Relaxed structures from a DFT study of interstitial B at the 90° Shockley partial in C (Fd-3m)

They can include metastable forms and reference structures, such as a clean host or a free molecule. Learned potentials proposed many of the starting structures, and made any amorphous part.

The defect in the dipole's cell (BC576, net moment 1 μB), relaxed in r2SCAN:
577
Lattice="12.3639 -12.4029 0.0097 13.8274 12.4029 -0.0127 0 0 10.0687" pbc="T T T"
C 12.921 -10.571 0.018
C 14.333 -10.035 0.018
C 9.893 -8.542 0.011
C 14.274 -8.491 0.012
C 11.351 -8.002 0.011
C 15.699 -7.956 0.008
C 6.909 -6.475 0.009
C 11.332 -6.447 0.009
C 15.689 -6.428 0.005
C 12.795 -5.926 0.008
C 12.817 -4.38 0.008
C 14.287 -3.868 0.006
C 18.596 -3.906 0.005
C 5.401 -3.849 0.003
C 9.893 -3.848 0.005
C 22.861 -2.455 0.015
C 18.618 -2.375 0.008
C 9.957 -2.291 0.008
C 14.355 -2.325 0.006
B 20.098 -1.942 0.025
C 2.367 -1.814 0.017
C 11.475 -1.792 0.007
C 15.826 -1.82 0.003
C 15.957 -0.274 0.003
C 24.123 -0.305 0.004
C 2.2 -0.246 0.035
C 11.625 -0.245 0.017
C 22.692 0.145 0.007
C 17.452 0.222 -0.001
C 0.714 0.262 0.02
C 4.981 0.319 0.047
C 13.11 0.261 0.006
C 22.335 1.712 0.004
C 13.245 1.807 0.007
C 17.632 1.765 0.009
C 4.832 1.896 0.006
C 8.994 1.93 0.016
C 19.175 2.234 0.023
C 14.73 2.318 0.005
C 23.787 2.309 0
C 10.427 2.376 0.005
C 19.235 3.815 0.013
C 10.483 3.9 0.002
C 14.807 3.863 0.004
C 20.733 4.326 0.003
C 11.931 4.392 0.002
C 16.289 4.373 0.005
C 11.957 5.921 0.001
C 16.313 5.926 0.002
C 9.081 6.441 0.004
C 13.402 6.437 0
C 17.784 6.446 0.002
C 9.082 7.953 0.01
C 13.39 7.977 0
C 17.768 8.011 -0.002
C 10.519 8.444 0.004
C 14.827 8.504 -0.001
C 14.767 10.051 0.001
C 11.882 10.524 0
C 8.773 0.447 0.173
C 20.625 -0.308 0.797
C 7.271 0.459 0.842
C 6.943 1.947 1.137
C 7.66 -3.818 1.233
C 7.674 -2.235 1.203
C 9.261 -1.742 1.249
C 22.034 -0.447 1.239
C 8.324 2.477 1.246
C 5.481 4.466 1.228
C 10.747 -10.596 1.272
C 12.172 -10.053 1.273
C 12.102 -8.508 1.27
C 16.423 -8.464 1.26
C 9.138 -8.038 1.269
C 13.54 -7.981 1.269
C 9.122 -6.459 1.264
C 13.522 -6.439 1.267
C 17.843 -6.429 1.25
C 6.174 -5.944 1.268
C 10.597 -5.932 1.267
C 14.97 -5.92 1.264
C 19.287 -5.943 1.258
C 6.169 -4.35 1.258
C 10.615 -4.37 1.266
C 14.993 -4.386 1.264
C 19.297 -4.438 1.265
C 12.101 -3.862 1.267
C 16.446 -3.885 1.261
C 20.729 -3.946 1.299
C 3.135 -2.319 1.276
C 12.169 -2.315 1.269
C 16.503 -2.347 1.265
C 22.167 -1.965 1.299
C 17.954 -1.874 1.266
C 4.593 -1.76 1.284
C 13.658 -1.806 1.266
C 13.784 -0.26 1.266
C 18.09 -0.323 1.255
C 4.438 -0.196 1.344
C 9.513 -0.191 1.311
C 15.267 0.248 1.259
C 24.77 0.237 1.266
C 2.895 0.295 1.306
C 10.969 0.281 1.284
C 19.879 1.718 1.336
C 11.096 1.83 1.268
C 15.424 1.793 1.266
C 2.712 1.858 1.27
C 21.525 2.201 1.272
C 12.559 2.329 1.266
C 16.943 2.296 1.271
C 4.099 2.408 1.259
C 17.012 3.848 1.267
C 21.483 3.804 1.259
C 12.632 3.87 1.262
C 8.344 3.963 1.254
C 18.511 4.347 1.272
C 9.783 4.425 1.258
C 14.096 4.381 1.262
C 9.801 5.936 1.261
C 14.124 5.924 1.26
C 18.525 5.927 1.262
C 11.242 6.432 1.261
C 15.584 6.444 1.26
C 11.237 7.951 1.263
C 15.569 7.996 1.259
C 12.661 8.484 1.26
C 17.023 8.529 1.258
C 12.612 10.023 1.26
C 14.018 10.563 1.26
C 13.872 12.135 1.264
C 20.752 -2.431 1.362
C 19.542 0.174 1.583
C 7.369 -0.158 2.316
C 6.203 2.474 2.434
C 12.926 -10.569 2.535
C 14.335 -10.032 2.536
C 9.904 -8.532 2.527
C 14.274 -8.492 2.529
C 11.357 -7.997 2.528
C 15.699 -7.963 2.524
C 6.915 -6.468 2.525
C 11.335 -6.445 2.526
C 15.686 -6.437 2.522
C 8.388 -5.929 2.52
C 12.796 -5.926 2.525
C 17.124 -5.931 2.514
C 12.818 -4.381 2.525
C 17.14 -4.42 2.519
C 8.394 -4.343 2.511
C 18.58 -3.953 2.52
C 14.284 -3.871 2.523
C 5.433 -3.819 2.522
C 9.889 -3.84 2.525
C 18.6 -2.469 2.531
C 22.863 -2.428 2.541
C 9.941 -2.28 2.531
C 14.35 -2.329 2.523
C 5.394 -2.219 2.515
C 2.36 -1.815 2.531
C 11.468 -1.788 2.533
C 15.813 -1.829 2.52
C 7.02 -1.699 2.451
C 15.935 -0.28 2.512
C 24.088 -0.297 2.515
C 2.197 -0.244 2.543
C 11.616 -0.244 2.549
C 17.399 0.192 2.494
C 22.588 0.192 2.495
C 0.723 0.264 2.53
C 13.107 0.261 2.535
C 17.641 1.749 2.542
C 13.245 1.807 2.526
C 22.352 1.755 2.512
C 4.806 1.946 2.526
C 8.962 1.879 2.515
C 14.731 2.318 2.523
C 23.802 2.32 2.514
C 10.411 2.352 2.523
C 19.25 3.825 2.548
C 10.475 3.889 2.518
C 14.808 3.863 2.52
C 6.2 3.971 2.47
C 20.749 4.344 2.523
C 11.927 4.385 2.519
C 16.292 4.375 2.521
C 7.63 4.459 2.504
C 11.955 5.916 2.518
C 16.316 5.931 2.518
C 7.639 5.959 2.512
C 9.084 6.437 2.521
C 13.401 6.435 2.518
C 17.792 6.455 2.518
C 9.086 7.943 2.531
C 13.39 7.975 2.517
C 17.779 8.029 2.514
C 10.517 8.453 2.527
C 14.826 8.503 2.517
C 14.765 10.049 2.517
C 11.881 10.535 2.522
C 19.985 -1.941 2.647
C 8.82 0.317 2.553
C 19.235 2.254 2.579
C 5.029 0.448 2.699
C 19.625 -0.447 2.985
C 6.519 0.456 3.375
C 18.133 -0.441 3.639
C 21.986 -0.328 3.741
C 6.847 1.936 3.669
C 5.482 4.46 3.75
C 10.745 -10.593 3.791
C 12.171 -10.054 3.793
C 12.102 -8.508 3.789
C 16.421 -8.46 3.788
C 9.154 -8.013 3.787
C 13.54 -7.982 3.788
C 9.133 -6.447 3.782
C 13.521 -6.441 3.785
C 17.844 -6.433 3.771
C 6.175 -5.941 3.783
C 10.602 -5.925 3.784
C 14.967 -5.925 3.782
C 19.286 -5.945 3.781
C 6.169 -4.352 3.778
C 10.619 -4.368 3.783
C 14.989 -4.393 3.782
C 19.296 -4.443 3.786
C 20.735 -3.964 3.801
C 12.103 -3.861 3.784
C 16.436 -3.898 3.779
C 7.657 -3.818 3.769
C 20.73 -2.461 3.832
C 16.488 -2.374 3.78
C 3.126 -2.328 3.782
C 12.173 -2.316 3.786
C 7.666 -2.231 3.752
C 17.922 -1.928 3.767
C 22.115 -1.908 3.777
C 4.561 -1.761 3.78
C 13.662 -1.806 3.783
C 9.223 -1.743 3.809
C 13.795 -0.261 3.786
C 4.289 -0.19 3.843
C 15.278 0.247 3.774
C 24.763 0.241 3.773
C 2.844 0.289 3.811
C 10.919 0.287 3.819
C 20.129 1.734 3.841
C 11.087 1.83 3.788
C 15.428 1.793 3.78
C 2.706 1.861 3.789
C 12.556 2.326 3.782
C 16.945 2.296 3.778
C 21.586 2.291 3.791
C 4.098 2.423 3.787
C 8.288 2.396 3.757
C 21.522 3.846 3.779
C 8.327 3.925 3.763
C 12.631 3.868 3.778
C 17.014 3.851 3.778
C 9.774 4.405 3.773
C 14.096 4.38 3.777
C 18.513 4.361 3.785
C 9.796 5.921 3.775
C 14.124 5.923 3.776
C 18.525 5.934 3.777
C 11.24 6.424 3.775
C 15.583 6.444 3.775
C 11.237 7.946 3.775
C 15.568 7.994 3.774
C 12.661 8.484 3.775
C 17.019 8.526 3.772
C 12.614 10.028 3.775
C 14.021 10.565 3.777
C 13.876 12.136 3.774
C 9.367 -0.195 3.858
C 20.529 0.177 3.949
C 6.428 -0.176 4.83
C 9.904 -8.53 5.05
C 14.274 -8.491 5.048
C 11.356 -7.996 5.049
C 15.698 -7.957 5.044
C 6.915 -6.465 5.044
C 11.335 -6.443 5.045
C 15.687 -6.43 5.041
C 8.39 -5.932 5.038
C 12.796 -5.925 5.045
C 17.129 -5.922 5.034
C 8.399 -4.352 5.028
C 12.818 -4.379 5.044
C 17.149 -4.403 5.038
C 14.286 -3.869 5.042
C 18.597 -3.92 5.045
C 5.402 -3.848 5.037
C 9.895 -3.846 5.041
C 18.638 -2.394 5.048
C 22.848 -2.433 5.027
C 5.345 -2.291 5.029
C 9.958 -2.29 5.043
C 14.355 -2.326 5.041
C 11.476 -1.791 5.043
C 15.827 -1.827 5.034
C 6.798 -1.724 4.963
C 15.983 -0.282 5.007
C 24.1 -0.295 5.025
C 17.517 0.203 4.972
C 22.653 0.181 4.993
C 13.113 0.261 5.041
C 13.246 1.806 5.04
C 17.675 1.751 5.005
C 22.365 1.753 5.045
C 4.832 1.896 5.042
C 19.245 2.249 5.04
C 14.732 2.317 5.035
C 23.803 2.322 5.045
C 10.427 2.375 5.039
C 6.205 2.454 4.967
C 19.254 3.827 5.034
C 10.484 3.898 5.035
C 14.807 3.862 5.035
C 6.196 3.96 4.999
C 20.748 4.348 5.035
C 7.629 4.447 5.02
C 11.931 4.391 5.035
C 16.29 4.374 5.033
C 7.639 5.95 5.026
C 11.958 5.919 5.034
C 16.313 5.928 5.033
C 9.085 6.427 5.032
C 13.403 6.437 5.034
C 17.784 6.452 5.033
C 9.087 7.93 5.038
C 13.391 7.977 5.033
C 17.768 8.013 5.031
C 10.515 8.45 5.024
C 14.828 8.505 5.034
C 14.768 10.052 5.036
C 11.873 10.534 5.025
C 12.921 -10.57 5.057
C 14.333 -10.035 5.055
C 20.09 -1.949 5.1
C 2.368 -1.813 5.053
C 2.2 -0.245 5.074
C 11.626 -0.245 5.053
C 0.713 0.264 5.061
C 4.981 0.319 5.082
C 8.994 1.929 5.051
C 8.773 0.447 5.208
C 20.412 -0.461 5.312
C 7.272 0.459 5.877
C 21.909 -0.469 6.12
C 7.674 -2.234 6.238
C 6.944 1.946 6.172
C 10.735 -10.599 6.314
C 12.166 -10.057 6.314
C 12.099 -8.51 6.308
C 16.423 -8.465 6.296
C 9.136 -8.038 6.306
C 13.539 -7.982 6.306
C 9.122 -6.458 6.301
C 13.522 -6.438 6.303
C 17.842 -6.431 6.287
C 6.174 -5.94 6.301
C 10.597 -5.932 6.304
C 14.971 -5.919 6.3
C 19.284 -5.949 6.295
C 10.615 -4.369 6.302
C 14.995 -4.384 6.3
C 19.297 -4.447 6.301
C 6.169 -4.349 6.293
C 20.739 -3.989 6.312
C 12.102 -3.861 6.303
C 16.45 -3.881 6.297
C 7.66 -3.817 6.269
C 20.749 -2.51 6.317
C 3.135 -2.32 6.311
C 12.17 -2.314 6.304
C 16.512 -2.342 6.295
C 22.14 -1.962 6.276
C 17.967 -1.858 6.294
C 4.593 -1.76 6.319
C 13.663 -1.805 6.3
C 9.262 -1.742 6.285
C 13.798 -0.261 6.296
C 18.101 -0.306 6.26
C 9.514 -0.191 6.346
C 19.569 0.169 6.302
C 24.731 0.235 6.299
C 2.895 0.294 6.342
C 10.97 0.281 6.318
C 15.297 0.25 6.282
C 19.883 1.715 6.314
C 11.097 1.83 6.303
C 15.434 1.793 6.286
C 2.711 1.858 6.306
C 21.513 2.203 6.299
C 12.56 2.328 6.299
C 16.949 2.294 6.279
C 4.099 2.407 6.295
C 8.324 2.476 6.281
C 17.014 3.85 6.285
C 21.48 3.807 6.295
C 12.632 3.869 6.295
C 8.344 3.961 6.289
C 9.784 4.421 6.291
C 14.097 4.38 6.294
C 18.51 4.36 6.291
C 5.48 4.465 6.264
C 9.804 5.927 6.292
C 14.124 5.924 6.293
C 18.524 5.933 6.289
C 11.242 6.43 6.29
C 15.584 6.444 6.292
C 11.237 7.952 6.288
C 15.569 7.995 6.292
C 12.659 8.485 6.289
C 17.023 8.53 6.292
C 12.608 10.026 6.286
C 14.013 10.563 6.291
C 13.855 12.133 6.299
C 4.439 -0.197 6.38
C 7.369 -0.158 7.351
C 8.392 -4.345 7.546
C 22.864 -2.436 7.547
C 5.393 -2.22 7.55
C 20.069 -1.952 7.549
C 7.02 -1.699 7.486
C 19.993 -0.467 7.499
C 15.96 -0.269 7.548
C 24.031 -0.316 7.541
C 17.437 0.231 7.538
C 22.437 0.152 7.527
C 17.625 1.776 7.549
C 8.963 1.879 7.55
C 6.203 2.474 7.469
C 6.2 3.97 7.505
C 16.292 4.373 7.55
C 7.63 4.457 7.539
C 16.316 5.93 7.55
C 7.639 5.956 7.548
C 13.388 7.975 7.549
C 17.778 8.028 7.548
C 10.518 8.446 7.545
C 14.824 8.503 7.55
C 14.761 10.048 7.549
C 11.873 10.53 7.54
C 12.922 -10.571 7.57
C 14.334 -10.033 7.571
C 9.885 -8.55 7.565
C 14.274 -8.491 7.564
C 11.348 -8.006 7.565
C 15.7 -7.961 7.559
C 6.91 -6.472 7.561
C 11.33 -6.45 7.562
C 15.689 -6.432 7.557
C 8.383 -5.934 7.555
C 12.795 -5.928 7.561
C 17.129 -5.923 7.55
C 12.818 -4.38 7.56
C 17.149 -4.403 7.554
C 14.288 -3.866 7.558
C 18.59 -3.925 7.558
C 5.433 -3.82 7.557
C 9.888 -3.841 7.561
C 18.631 -2.411 7.557
C 9.941 -2.281 7.565
C 14.358 -2.323 7.556
C 2.357 -1.816 7.565
C 11.469 -1.788 7.567
C 15.828 -1.816 7.552
C 2.192 -0.246 7.576
C 11.619 -0.244 7.581
C 0.714 0.262 7.562
C 8.82 0.317 7.587
C 13.116 0.262 7.567
C 22.286 1.711 7.55
C 13.249 1.807 7.557
C 4.807 1.945 7.56
C 14.736 2.317 7.551
C 19.17 2.286 7.554
C 23.772 2.294 7.555
C 10.412 2.352 7.558
C 19.229 3.837 7.553
C 10.475 3.889 7.553
C 14.809 3.863 7.551
C 20.732 4.333 7.552
C 11.927 4.386 7.553
C 11.955 5.917 7.551
C 9.088 6.427 7.551
C 13.401 6.435 7.551
C 17.79 6.454 7.55
C 9.092 7.923 7.554
C 5.03 0.448 7.733
C 6.519 0.455 8.41
C 19.573 0.18 8.705
C 6.847 1.936 8.704
C 10.729 -10.604 8.821
C 12.164 -10.059 8.825
C 12.097 -8.512 8.823
C 16.422 -8.459 8.822
C 9.131 -8.045 8.821
C 13.538 -7.983 8.822
C 9.119 -6.463 8.816
C 13.522 -6.439 8.819
C 17.845 -6.429 8.804
C 6.171 -5.946 8.818
C 10.595 -5.935 8.818
C 14.971 -5.919 8.816
C 19.286 -5.939 8.813
C 6.168 -4.354 8.813
C 10.615 -4.373 8.817
C 14.996 -4.383 8.815
C 19.299 -4.433 8.818
C 20.74 -3.969 8.814
C 12.102 -3.863 8.818
C 16.45 -3.878 8.812
C 7.655 -3.82 8.804
C 20.776 -2.482 8.787
C 3.124 -2.329 8.816
C 12.174 -2.316 8.819
C 16.51 -2.338 8.809
C 7.665 -2.232 8.786
C 22.166 -1.974 8.809
C 17.962 -1.856 8.814
C 4.561 -1.762 8.814
C 13.665 -1.805 8.816
C 9.223 -1.743 8.843
C 13.798 -0.259 8.819
C 18.099 -0.309 8.811
C 24.739 0.232 8.801
C 2.844 0.288 8.843
C 15.282 0.252 8.812
C 19.867 1.72 8.796
C 11.088 1.831 8.822
C 15.425 1.797 8.814
C 2.707 1.861 8.822
C 21.5 2.19 8.811
C 12.558 2.327 8.815
C 16.931 2.304 8.814
C 4.099 2.423 8.821
C 8.288 2.396 8.791
C 21.474 3.797 8.813
C 8.327 3.926 8.798
C 12.631 3.869 8.813
C 17.006 3.853 8.813
C 9.774 4.407 8.81
C 14.097 4.379 8.811
C 18.503 4.356 8.817
C 5.483 4.462 8.783
C 9.796 5.925 8.812
C 14.124 5.923 8.81
C 18.522 5.93 8.812
C 11.239 6.426 8.81
C 15.583 6.442 8.81
C 11.235 7.947 8.809
C 15.567 7.992 8.808
C 12.659 8.482 8.808
C 17.018 8.524 8.807
C 12.609 10.023 8.806
C 14.016 10.562 8.807
C 13.865 12.132 8.801
C 21.973 -0.469 8.895
C 4.289 -0.19 8.876
C 9.367 -0.196 8.892
C 10.921 0.287 8.852
C 20.589 -0.348 9.538
C 6.428 -0.176 9.864
C 6.797 -1.725 9.997
C 6.205 2.455 10
C 6.196 3.962 10.033
C 8.385 -5.94 10.071
C 17.13 -5.919 10.066
C 8.396 -4.356 10.061
C 17.152 -4.398 10.07
C 5.344 -2.292 10.062
C 7.629 4.45 10.054
C 7.639 5.956 10.06
